| Formula | Symmetry | Case | Theory | Remark | Work function φ [eV] |
|---|---|---|---|---|---|
| KNi2Sb2P2 | Immm | (100) surface, 12.6 Å film | r²SCAN | - | 3.84 |
| Ti$_4$CoCu$_3$ intermetallic | I4mm, #107 | (100)-oriented surface, 4.3 Å film | LDA | - | 4.26 |
| Y$_3$IrAg$_2$ intermetallic | P$\bar{3}$m1, #164 | (10$\bar{1}$0)-oriented surface, 4.3 Å film | r²SCAN | - | 3.02 |
| Zr$_4$AsN$_2$S | P$\bar{6}$m2, #187 | (11$\bar{2}$0)-oriented surface, 6.8 Å film | LDA | - | 3.68 |
| SrCuSn$_2$ intermetallic | - | (001)-oriented film, about 9 Å thick | r²SCAN | - | 3.91 |
| MgSc$_4$PdCu$_2$ intermetallic | R$\bar{3}$m, #166 | (11$\bar{2}$0)-oriented surface, 4.7 Å film | r²SCAN | - | 3.57 |
| YNiAl$_3$ intermetallic | Pnma, #62 | (001)-oriented surface, 15.8 Å film | HSEsol | - | 3.00 |
| yttrium nickel germanide YNi$_2$Ge | P6$_3$/mmc, #194 | (10$\bar{1}$0)-oriented surface, 7.0 Å film | r²SCAN | - | 3.37 |
| Y$_2$Zn$_2$Al intermetallic | P4/mbm, #127 | (100)-oriented surface, 13.8 Å film | rMS-RPBEl | - | 2.73 |
| Ta5W4Pt | P4/mmm | (110) surface, 9.1 Å film | HSE12 | - | 4.88 |
| NbNi$_3$ intermetallic | - | (001)-oriented film, about 14 Å thick, with Ta for the outermost Nb | r²SCAN | - | 4.42 |
| AgGa$_3$Al intermetallic | P6$_3$mc, #186 | (10$\bar{1}$0)-oriented surface, 5.1 Å film | r²SCAN | - | 4.23 |
| MgNi3 | P63/mmc | (0001) surface, 8.2 Å film | HSE | doubtful | 4.00 |
| NiSe | P42/mnm | (001) surface, 10.7 Å film | r²SCAN | - | 4.99 |
| K2OsBr6 | C2/m | (001) surface, 11.9 Å film | vdW-DF-C09 | - | 4.94 |
| NiHfAs2 | - | (001) film, about 13 Å thick (on the ordered crystal's own axes) | optB86b-vdW | - | 4.84 |